[HSE06 hybrid DFT] PbLaFeSnO6 (space group No. 7) (remark: not the ground state): average of the 8 shortest interatomic distances from the Pb site = 2.709 Å